compound  space group  functional  result
InCuRb$_2$Cl$_6$  Fm$\bar{3}$m  r²SCAN  volume 25.8 A^3/atom
W$_4$TaEuB$_4$  P4/m  r²SCAN  density 14.83 g/cm³; energy relative to competing phases 438 meV/atom; E$_{coh}$ per atom 6.65 eV/atom; total density of states (TDOS) at E$_F$ 0.32 per eV per atom
CoWP  P$\bar{6}$2m  PBE  net magnetic moment μ 0.00 μB per atom
PbAgSF  Cmme  HSE06  calculated smallest valence-to-conduction band separation at the same k-point 2.13 eV